| formula | space group | case | functional | remark | result |
|---|---|---|---|---|---|
| Mg3MnO4 | #47 | - | PBEsol+DMFT | - | largest screened d-shell local moment in the paramagnetic phase 4.829 Bohr magnetons; largest unscreened (instantaneous) d-shell local moment 4.846 Bohr magnetons |
| Cd2Hg8SeS3Te6 | #6 | - | PBEsol | - | ΔH_mix relative to CdHg4Se2Te3 (R3m) and CdHg4S2Te3 (R3m) -0.192 meV per atom |
| BaSn2O3 | #29 | As on the O site (site 2 of 3), 1 in 12 | r²SCAN | doubtful: a missing or small moment may come from starting with too little spin, or none | calculated largest eigenvalue gap in the neighborhood of the Fermi level 0.974 eV; calculated energy gap between occupied and unoccupied states 0.000 eV |
| ZnWO4 | P2/c | Co substituting for Zn, 1 in 8 | LDA+U | - | net spin magnetisation per cell 3 Bohr magnetons; maximum local spin moment 2.660 Bohr magnetons |